Simulation summary

HfO2: monoclinic HfO2 with 1 Si added, and 1 Hf and 2 O removed, in charge state +2, structure 7647ab | r2SCAN | ΔE vs. initial structure: -0.77 eV
Si(NH)–O–Si dimer capped with HO on the left and H on the right (+1.5% strain) | PBE | strain and steric energy penalty: 0.62 eV per dimer | ionisation energy I: 3.85 eV
TiN on 2.75 nm HfO2 and 0.4 nm SiO2, cap plane with 1 La and 1 Sc, oxygen plane with 3 vacant, contact plane with 4 vacant | r2SCAN | V<sub>T</sub>: 0.566 V | log10 of the gate leakage J<sub>leak</sub>: -8.11 A/cm² | channel sheet charge density: 2.06 10¹²/cm² | EWF: 4.77 eV
magnesium fluoride (Pbcn), (110) slab | r2SCAN | E<sub>vac</sub> − E<sub>VBM</sub>: 9.0 eV